pre-reaction complex of the gas-phase protolysis Ga(C<sub>2</sub>H<sub>5</sub>)(NH<sub>2</sub>)<sub>2</sub> + NH<sub>3</sub> → Ga(NH<sub>2</sub>)<sub>3</sub> + C<sub>2</sub>H<sub>6</sub>, singlet; ωB97X-D3(BJ); entropy change from the isolated reactants at 298 K and 1 bar: -142.2 J/(mol K); sum of Hirshfeld charges on the atoms of the first reactant: -0.25 e
the reactant complex of the gas-phase silylation ReCl5 + SiH2Cl2 → Re(SiHCl2)Cl4 + HCl, triplet; ωB97X-D3(BJ) (ωB97X-V for some structures); entropy change from the isolated reactants at 298 K and 1 bar: -135.9 J/(mol K)
reactant complex of the gas-phase protolysis Sc(MeCp)3 + N2H4 → Sc(NH2NH)(MeCp)2 + MeCpH, singlet; MeCpH: 1-methylcyclopentadiene; ωB97X-D3(BJ); entropy change from the isolated reactants at 298 K and 1 bar: -164.6 J/(mol K); sum of Hirshfeld charges on the atoms of the first reactant: -0.17 e
reactant complex of the gas-phase protolysis WO<sub>2</sub>Cl<sub>2</sub> + (CH<sub>3</sub>)<sub>3</sub>CNH<sub>2</sub> → WO<sub>2</sub>((CH<sub>3</sub>)<sub>3</sub>CNH)Cl + HCl, singlet; ωB97X-D3(BJ); entropy change from the isolated reactants at 298 K and 1 bar: -180.4 J/(mol K); sum of Hirshfeld charges on the atoms of the first reactant: -0.32 e
product complex of the gas-phase protolysis WH2Cp2 + CH3SH → WH2(CH3S)Cp + CpH, singlet; ωB97X-D3(BJ); entropy change from the isolated reactants at 298 K and 1 bar: -172.5 J/(mol K); sum of Hirshfeld charges on the atoms of the first reactant: 0.20 e
encounter complex of Co(CO)<sub>3</sub> and CH<sub>4</sub> en route to the oxidative-addition product CoH(CH<sub>3</sub>)(CO)<sub>3</sub> in the gas phase, doublet; ωB97X-D3(BJ); entropy change from the isolated reactants at 298 K and 1 bar: -108.5 J/(mol K); sum of Hirshfeld charges on the atoms of the first reactant: -0.12 e; excess of spin-up over spin-down electrons on the first reactant's atoms: 0.95
intermediate of the gas-phase reaction Mo(N(CH3)2)4 + Si(NH2)4 → Mo(N(CH3)2)3(NH2) + Si(NH2)3(N(CH3)2), singlet, with both the old and the new bonds; second reactant: a molecular model of an amino group; surface modeled: silicon nitride; ωB97X-D3(BJ) (remark: spin-contaminated); entropy change from the isolated reactants at 298 K and 1 bar: -215.2 J/(mol K); molybdenum–nitrogen interatomic distance for the additional bond joining the reactants: 2.38 Å; Mayer bond order of the additional Mo–N bond between the two reactants: 0.34; sum of Hirshfeld charges on the atoms of the first reactant: 0.00 e; magnitude of the net spin population on the first reactant's atoms: 0.01
reactant complex of the gas-phase protolysis MoHCp2F + HF → MoCp2F2 + H2, singlet; ωB97X-D3(BJ); entropy change from the isolated reactants at 298 K and 1 bar: -129.6 J/(mol K); fluorine–hydrogen interatomic distance for the additional bond joining the reactants: 1.47 Å; Mayer bond order of the additional F–H bond between the two reactants: 0.17; sum of Hirshfeld charges on the atoms of the first reactant: 0.18 e
the product complex of the gas-phase protolysis ZrHF3 + H2 → ZrH2F2 + HF, singlet; ωB97X-D3(BJ); entropy change from the isolated reactants at 298 K and 1 bar: -94.6 J/(mol K); sum of Hirshfeld charges on the atoms of the first reactant: -0.06 e
exit-channel complex of the gas-phase RuHCl(CO)<sub>3</sub> + SiH<sub>4</sub> → RuH<sub>2</sub>(CO)<sub>3</sub> + SiH<sub>3</sub>Cl ligand exchange, singlet; ωB97X-D3(BJ); entropy change from the isolated reactants at 298 K and 1 bar: -154.1 J/(mol K); ruthenium–silicon interatomic distance for the additional bond joining the reactants: 2.48 Å; Mayer bond order of the additional Ru–Si bond between the two reactants: 0.62; ruthenium–hydrogen interatomic distance for the additional bond joining the reactants: 1.71 Å; Mayer bond order of the additional Ru–H bond between the two reactants: 0.44; sum of Hirshfeld charges on the atoms of the first reactant: 0.02 e
pre-reaction complex of the gas-phase ligand exchange SiH<sub>3</sub>Br + AlH<sub>3</sub> → SiH<sub>4</sub> + AlH<sub>2</sub>Br, singlet; ωB97X-D3(BJ); entropy change from the isolated reactants at 298 K and 1 bar: -115.9 J/(mol K); sum of Hirshfeld charges on the atoms of the first reactant: 0.23 e
pre-reaction complex of the gas-phase ligand exchange GaH(C<sub>2</sub>H<sub>5</sub>)<sub>2</sub> + BH<sub>3</sub> → GaH<sub>2</sub>(C<sub>2</sub>H<sub>5</sub>) + BH<sub>2</sub>CH<sub>2</sub>CH<sub>3</sub>, singlet; ωB97X-D3(BJ); entropy change from the isolated reactants at 298 K and 1 bar: -160.7 J/(mol K); gallium–boron interatomic distance for the additional bond joining the reactants: 2.22 Å; Mayer bond order of the additional Ga–B bond between the two reactants: 0.35; hydrogen–boron interatomic distance for the additional bond joining the reactants: 1.28 Å; Mayer bond order of the additional H–B bond between the two reactants: 0.54; sum of Hirshfeld charges on the atoms of the first reactant: 0.25 e
the reactant complex of the gas-phase protolysis SnCl4 + CH3CH(CH3)OH → Sn(CH3CH(CH3)O)Cl3 + HCl, singlet; ωB97X-D3(BJ); entropy change from the isolated reactants at 298 K and 1 bar: -155.0 J/(mol K); sum of Hirshfeld charges on the atoms of the first reactant: -0.20 e
product complex of the gas-phase protolysis Ru(acac)3 + HI → Ru(acac)2I + Hacac, doublet; Hacac: acetylacetone (enol), acac: acetylacetonate; ωB97X-D3(BJ); entropy change from the isolated reactants at 298 K and 1 bar: -139.6 J/(mol K); sum of Hirshfeld charges on the atoms of the first reactant: 0.18 e; excess of spin-up over spin-down electrons on the first reactant's atoms: 0.95
reactant complex of the gas-phase protolysis MoCp2Cl2 + HCOOH → Mo(HCOO)CpCl2 + CpH, singlet; ωB97X-D3(BJ); entropy change from the isolated reactants at 298 K and 1 bar: -164.3 J/(mol K); chlorine–hydrogen interatomic distance for the additional bond joining the reactants: 2.08 Å; Mayer bond order of the additional Cl–H bond between the two reactants: 0.18; sum of Hirshfeld charges on the atoms of the first reactant: 0.08 e
intermediate in the gas-phase ligand-exchange reaction InH<sub>2</sub>Cl + BH<sub>3</sub> → InH<sub>3</sub> + BH<sub>2</sub>Cl, singlet, with both the old and the new bonds; ωB97X-D3(BJ); entropy change from the isolated reactants at 298 K and 1 bar: -134.3 J/(mol K); indium–boron interatomic distance for the additional bond joining the reactants: 2.67 Å; Mayer bond order of the additional In–B bond between the two reactants: 0.15; sum of Hirshfeld charges on the atoms of the first reactant: 0.23 e